{"compound": "SiO2(101) (α-cristobalite, single SiOH: 4.9 nm⁻²)", "system": "C atom (in a molecule with no bond to the surface; bonded to H, 2 C and Hf; one of 8 alike) of intact adsorbed Hf(MeCp)2Me(OMe), coverage 0.61 per nm²", "method": "HSE06 ΔSCF on r2SCAN+rVV10 geometries", "remark": "its lab check passed, but had no case like this", "C 1s binding energy (referenced to the vacuum level of the adsorbate-free surface, calibrated to one measured line) [eV]": 290.06}
{"compound": "clean (111) surface of copper", "system": "reaction HfCp(NMe2)3 → C11H22HfN3* + H* (by C-H scission; HfCp(NMe2)3 = (cyclopentadienyl)tris(dimethylamido)hafnium) at a full inhibitor layer of pivalic acid (bound by tBuCOOH → C5H9O2* + ½ H2; 3.4 per nm²), 1.48 nm² cell, gas at 10 Pa", "method": "transition-state theory on r2SCAN+rVV10", "remark": "not checked against measurements; a product has no bond to the surface, and might desorb; an unconfirmed saddle; assumes that the H is carried off; the inhibitors move aside, over an unknown barrier; with estimated vibrations", "common logarithm of the net per-site reaction rate in s⁻¹ at 150 °C, competition from other reactions ignored": -12.2, "common logarithm of the net per-site reaction rate in s⁻¹ at 250 °C, competition from other reactions ignored": -10.4, "common logarithm of the net per-site reaction rate in s⁻¹ at 350 °C, competition from other reactions ignored": -9.1}
{"compound": "hydroxylated monoclinic HfO2(-111) with terminal and bridging OH densities of 2.3 and 2.3 nm⁻² respectively", "system": "band of the O-H stretch of hydrogen-bonded OH bonded to two Hf (the 2nd highest in wavenumber of 3 such; one mode per cell) at the reacting site after the step (O)2HfCl2* + H2O → (O)2HfCl(OH)* + HCl (earlier: HfCl4 binds at O-H and loses Cl as HCl, then the grafted group loses Cl as HCl to another O-H), 1.3 nm² cell", "method": "rev-vdW-DF2", "remark": "not checked against measurements; the product may have lower forms", "infrared intensity per cell for polarization perpendicular to the surface [km/mol]": 26}
{"compound": "gaseous CF3COMe", "system": "name: 1,1,1-trifluoroacetone", "method": "ωB97M-V//ωB97X-D3(BJ)", "remark": "not checked against measurements", "anion VDE [eV]": 0.94}
{"compound": "amorphous Ga-Zn-O with Ga:Zn = 2:1", "system": "O atom (neighbours Ga at 1.83 Å (which has 3 O), Ga at 1.89 Å (4 O), Zn at 2.13 Å (4 O); 3.15 Å from the defect) at an O vacancy holding one H (charge 0; as H on metal; the missing O was bonded to 3 Ga; nearest metals Ga at 1.7 Å, Ga at 1.9 Å, Ga at 2.2 Å, Zn at 3.1 Å and Ga at 3.1 Å)", "method": "r2SCAN meta-GGA", "remark": "a learned potential made the glass; this form is never the stable one in HSE06", "s-projected atomic spin population (PAW sphere) [electrons]": 0.004, "on-site p spin magnetisation within the PAW radius [electrons]": 0.042}
{"compound": "non-crystalline Al2SiO5", "system": "one N2 molecule, at one cell's lowest site, centred 2.48 Å from the nearest atom of the undisturbed glass, closest contact N to O 2.48 Å, at rest", "method": "r2SCAN+rVV10", "remark": "a learned potential made the glass", "molecular Bader charge [e]": -0.09, "intramolecular bond distance [Å]": 1.114, "largest single-atom displacement of the glass network [Å]": 0.33, "glass deformation energy E_def [eV]": 0.23}
{"compound": "amorphous In-Zn-O with In:Zn = 1:3", "system": "In atom (bonded to 5 O and 1 H; to 5 O without the defect; 2.10 Å from the defect) at interstitial H (charge -1; as H on metal; nearest metals Zn at 1.8 Å, Zn at 1.9 Å, In at 2.1 Å, Zn at 2.9 Å and Zn at 3.0 Å)", "method": "r2SCAN meta-GGA", "remark": "such values missed their lab check, which had only other elements; a learned potential made the glass; usually not the lowest form at this charge", "¹¹⁵In quadrupole coupling C_Q (eQV_zz/h) [MHz]": 195, "quadrupolar asymmetry": 0.17}
{"compound": "clean AlN(10-10)", "system": "O atom (in O2; bonded to O, and to Al of the surface; one of 2 alike) of reacted H2O2 (split into O2 (on Al) and 2 × H (on N)), coverage 1.08 per nm²", "method": "r2SCAN+rVV10", "remark": "other products may be lower", "O-O bond distance [Å]": 1.50, "distance from adsorbate O to the bonded surface Al atom [Å]": 1.77, "Δz above the uppermost heavy atom of the adsorbate-free surface [Å]": 1.7}
{"compound": "clean (110) surface of tungsten", "system": "MoOCl4 adsorbed on a full inhibitor layer of bis(dimethylamino)dimethylsilane (bound by SiMe2(NMe2)2 → SiC4H12N* + C2H6N*; 1.3 per nm²), less one molecule per cell,, 1.48 nm² cell, gas at 10 Pa", "method": "transition-state theory on r2SCAN+rVV10", "remark": "not checked against measurements; with estimated vibrations", "base-10 logarithm of the equilibrium fractional coverage of the intact adsorbate at 400 °C, without reactions": 0.0}
{"compound": "solid Ga(iPr-guan)(NMe2)2", "system": "molecular crystal, space group P21/c, 4 formula units per primitive cell", "method": "r2SCAN+rVV10//rev-vdW-DF2", "remark": "the same calculation in rev-vdW-DF2 missed its lab check on differences between like compounds", "energy of sublimation in the static-lattice approximation [kJ mol⁻¹]": 122.8, "latent heat of sublimation at 298 K, estimated by subtracting 2RT from the static energy [kJ mol⁻¹]": 117.8}
{"compound": "InGaZnO4 in a low-density amorphous state at 5.53 g/cm³", "system": "In atom (with a share of the trapped electrons; neighbours O at 2.08, 2.16, 2.38 and 2.40 Å; nearest metal Ga at 2.76 Å; 1.81 Å from the defect) at an O vacancy (charge 0; the missing O was bonded to 2 In and 2 Ga; nearest metals Ga at 1.7 Å, In at 1.8 Å, In at 2.4 Å, Ga at 2.5 Å and In at 3.3 Å)", "method": "LAK on r2SCAN geometries", "remark": "such values missed their lab check, which had only other elements; a learned potential made the glass", "¹¹⁵In quadrupole coupling C_Q (eQV_zz/h) [MHz]": -335, "quadrupolar asymmetry": 0.43}
{"compound": "complexation reaction [Cu(H2O)4]⁺ + C5H7NO4²⁻ → [Cu(C5H7NO4)(H2O)]⁻ + 3 H2O in water", "system": "ligand, in any protonation state: L-glutamate", "method": "r2SCAN-D4/SMD//B3LYP-D4 with no outer waters", "remark": "the same calculation in ωB97M-V/SMD missed its lab check; the method's mean absolute error on like measurements is 8.8 log units", "log stability constant (log₁₀ K) at 25 °C": 15.9}